Calculated properties

compound & space group & case & functional & result \\
\hline
Hf2SnS3Se3 & P3m1 & -1.5% biaxial strain in the (0001) plane & vdW-DF-C09 & V/N 22.4 Å^3/atom \\
CaAg5 & F-43m & - & r2SCAN & lowest optical-branch frequency at the BZ center (negative for an imaginary mode) 45.74 cm⁻¹ \\